Computed values

ωB97M-V//r2SCAN+rVV10 run on hydroxylated (0001) surface of α-Al₂O₃ with a bridging OH density of 15.3 nm⁻², reaction O-H* + Ir(acac)3 → O-Ir(acac)2* + Hacac (first ligand exchange), surface supercell of 1.37 nm² (remark: not checked against measurements; a structure isn't fully relaxed) finished: adsorption energy prior to reaction, negative for binding = -1.24 eV, energy change on going from the separated reactants to the separated products = 1.81 eV, energy change from the separated reactants to the separated products, at the energetically preferred site found = 0.58 eV, reaction energy ΔE, separated reactants → adsorbed products (before desorption) = 0.10 eV
HSE06 on r2SCAN+rVV10 geometries run on layered hexagonal phase of AlN with a neodymium cation fraction of 25%, constrained to stay flat, fully relaxed, single Al₃₆Nd₁₂N₄₈ SQS (remark: not checked against measurements; 4f levels left out) finished: VBM relative to wurtzite, aligned at the anions = 0.73 eV, E_CBM − E_CBM(wurtzite), aligned at the anions = -0.34 eV
optB88-vdW//r2SCAN+rVV10 run on a-SiO₂ slab with 4.1 surface OH per nm², reaction [C4H9O3P]H* + HfI4 → [C4H9O3P]HfI3* + HI at a full inhibitor layer of butylphosphonic acid (bound by BuPO3H2 + OH* → PC4H10O3* + H2O; 3.4 per nm²), supercell area of 1.45 nm² (remark: not checked against measurements; one patch of a glass that a learned potential made; the slab has a lower form) finished: transition-state energy referenced to the reactants at infinite separation = -1.55 eV, activation energy from the adsorbed state = 0.14 eV
DFT (PBEsol) run on Pd2Sb in Cmc21, r2SCAN structure, axes a < c < b finished: vF (Fermi-surface average) = 5.35 ×10⁵ m/s
rev-vdW-DF2 run on incoming C atom adsorbed on Mo(110) with 6.2 O per nm² already on the surface, A = 1.12 nm² (remark: this method missed its lab check on clean surfaces; the layer rearranges into a higher form than its reference, and a lower one may exist) finished: formation energy ΔEf with respect to gaseous CH₄ and H₂ = 0.87 eV, shift in adsorption energy vs. the clean surface (positive if weaker) = 0.00 eV
HISS run on an O vacancy near the interface of orthorhombic HfO2(100) on amorphous SiO2, 0.3 Å into the orthorhombic HfO2 from interface 1, total charge +1, reaction: H in the O vacancy → the vacancy + H on a nearby anion (remark: one path at one site in one model; not checked against measurements) finished: ΔE‡ (forward) = 1.44 eV, reverse barrier = 0.87 eV, reaction energy = 0.57 eV
PBEsol + dilute-defect thermodynamics with r2SCAN vibrations run on CoSi2 in Fm-3m, Si on Co's site paired with interstitial Co, lowest such form found (remark: not checked against measurements; the vibrations may not be converged with the k-points) finished: log10 of the equilibrium defect concentration per lattice site at 400 °C in the stoichiometric crystal = -11.2, log10 ceq (per lattice site) at 400 °C, Co-rich by 0.2 at.% = -12.9, log10 ceq (per lattice site) at 400 °C, Si-rich by 0.2 at.% = -9.9
r2SCAN+rVV10 run on bare Cu(111) with adsorbed Zn(acac)2, adsorbed as the whole molecule, 0.67 per square nanometre finished: shortest bond from adsorbate Zn to surface Cu = 2.54 Å, shortest bond from adsorbate C to surface Cu = 2.27 Å, largest change in d(Zn–O) from the free to the adsorbed molecule = 0.169 Å, largest Δr(C–C) upon adsorption = 0.034 Å, largest change in d(C–O) from the free to the adsorbed molecule = -0.017 Å